Task: estimate the r2SCAN meta-GGA result for orthorhombic Ac₂Au₃Zn intermetallic (Fmmm, no. 69).
Answer: mass density 11.85 g cm⁻³, energy relative to competing phases -8 meV/atom, E_coh per atom 3.97 eV per atom and electronic density of states at the Fermi level N(EF) 0.48 per eV per atom

Task: estimate the r2SCAN meta-GGA result for monoclinic C3 N6 Pr2 (C2/m, no. 12).
Answer: K0 96 GPa

Q: What does r2SCAN meta-GGA give for triclinic lithium molybdenum sulfide Li₇Mo₁₂S₁₆ (P1, no. 1) (remark: the magnetic order is undecided)?
A: The net magnetization is 0.02 μB per atom.

Task: estimate the r2SCAN meta-GGA result for rhombohedral Ni₅Cu₃ intermetallic (R3̄m, no. 166) (remark: the magnetic order is undecided).
Answer: net magnetization 0.43 μB per atom